Computed values

MgSnN2 in Pna21 by r²SCAN+rVV10 → atomic volume 14 Å³ per atom
G-phase Ta6Fe16Si7 by DFT (r2SCAN) → atomic volume 13 Å³ per atom
Nb4GeC2 in Cmcm by DFT (r2SCAN) → atomic volume 14 Å³ per atom
scheelite-type LiLuF4 by PBE0 → atomic volume 12 Å³ per atom